With HSE06 on r2SCAN geometries, we obtain for a Zn atom (bonded to 4 O; 3.55 Å from the defect) at an O vacancy (charge +2; the missing O was bonded to 2 Ga and 2 Zn; nearest metals Ga at 1.9 Å, Zn at 2.4 Å, Ga at 2.4 Å, Zn at 2.5 Å and Zn at 3.6 Å) in a-In–Ga–Zn–O with cation ratio In:Ga:Zn = 2:1:3 (remark: such values missed their lab check; a learned potential made the glass; includes a lasting rearrangement of the glass; the sign means little, as η is near 1) a ⁶⁷Zn quadrupole coupling constant (C_Q) of -24.9 MHz.
With r2SCAN, we obtain for a Zn atom (bonded to 4 O; 3.79 Å from the defect) at interstitial H (charge -1; as a hydroxyl; nearest metals Zn at 2.4 Å, Zn at 2.4 Å, Zn at 2.7 Å, Zn at 2.9 Å and Ga at 3.3 Å) in amorphous gallium zinc oxide with an atomic Ga:Zn ratio of 1:2 (remark: such values missed their lab check; a learned potential made the glass; metals trap two of the electrons, and in HSE06 such forms are almost never as stable as charge +1; includes a lasting rearrangement of the glass) a ⁶⁷Zn quadrupole coupling constant (C_Q) of 33.6 MHz and an asymmetry parameter η of the electric field gradient tensor of 0.74.